According to r2SCAN, Ni4Sr8O15 in #115 has an oxygen p-band centre (occupied states only) of -2.23 eV.